{"compound": "SiC", "space_group": "No. 186", "system": "B_C at an a-type edge threading dislocation, 4H form, slip vector 1/3⟨11-20⟩ on (1-100), line sense along [0001], best core structure found by energy, defect repeat distance along the line 10.1 Å", "method": "HSE06 on r²SCAN geometries", "remark": "not checked against measurements", "most stable charge state (at the core, Fermi level at mid-gap) [e]": 0.00, "most stable charge state (in the bulk, Fermi level at mid-gap) [e]": -1, "transition level above the bulk valence band (+1/0, at the core) [eV]": 1.35, "transition level above the bulk valence band (0/-1, in the bulk) [eV]": 0.58}
{"compound": "excess Al atom in borophosphosilicate glass with B/Si = 3/14 and P/Si = 2/14", "system": "εF = Eg/2, referenced to the VBM", "method": "PBEsol on r²SCAN geometries", "remark": "not checked against measurements; the glass is a bond-switching model", "most stable charge state [e]": 1}
{"compound": "an extra Cu atom in amorphous TiSi2O6", "system": "Fermi level at mid-gap", "method": "PBEsol on r²SCAN geometries", "remark": "not checked against measurements; a learned potential made the glass", "most stable charge state [e]": 1}
{"compound": "an extra Ru atom in organosilicate glass (SiCOH) with two methyl groups to three Si", "system": "Fermi level at mid-gap", "method": "PBEsol on r²SCAN geometries", "remark": "not checked against measurements; the glass is a bond-switching model", "most stable charge state [e]": 0.00}
{"compound": "beryllium interstitial in amorphous Si3N4", "system": "εF = Eg/2, referenced to the VBM", "method": "r²SCAN+rVV10 on r²SCAN geometries", "remark": "not checked against measurements; a learned potential made the glass; no lower charge was tried; the guest binds to a flaw of the glass in some cells", "most stable charge state [e]": 0.00}
{"compound": "Ge", "space_group": "No. 227", "system": "substitutional Si on the Ge site at the 90° Shockley partial dislocation, Burgers vector 1/6⟨112⟩, line along ⟨110⟩, glide plane (111), core structure: glide set, with the double-period reconstruction, one defect per 16.1 Å of line", "method": "HSE06 on r²SCAN geometries", "remark": "not checked against measurements; an electronic state is unsure", "most stable charge state (at the core, Fermi level at mid-gap) [e]": 0.00, "most stable charge state (in the bulk, Fermi level at mid-gap) [e]": 0.00}
{"compound": "an extra Zn atom in amorphous In2O3", "system": "Fermi level at mid-gap", "method": "r²SCAN+rVV10 on r²SCAN geometries", "remark": "not checked against measurements; a learned potential made the glass", "most stable charge state [e]": 2}
{"compound": "GaN", "space_group": "No. 186", "system": "N vacancy at the threading edge (a-type) dislocation, Burgers vector 1/3⟨11-20⟩, line along [0001], glide plane (1-100), core structure: 5/7 ring, one defect per 10.4 Å of line", "method": "HSE06 on r²SCAN geometries", "remark": "not checked against measurements", "most stable charge state (at the core, Fermi level 51% of the way up the gap) [e]": 1, "most stable charge state (in the bulk, Fermi level 51% of the way up the gap) [e]": 1, "transition level above the bulk valence band (+1/0, at the core) [eV]": 1.94, "transition level above the bulk valence band (0/-1, at the core) [eV]": 2.06, "transition level above the bulk valence band (+3/+1, in the bulk) [eV]": 0.42, "transition level above the bulk valence band (+1/0, in the bulk) [eV]": 3.10}